Simulation summary

crystal, symmetry, system, theory, computed electronic band gap [eV]
Al2GaP2Sb, I-4m2, uniaxially strained by -1.2% along [001], DFT-HSE06, 1.7